Calculated properties

| crystal | symmetry | theory | birefringence at 230 nm, if that lies below the direct gap | refractive index at 230 nm, if that lies below the direct gap |
|---|---|---|---|---|
| Hf7ZrO16 | P1 | r2SCAN with independent particles and G0W0's gap, at 230 nm | 0.084 | 2.33 |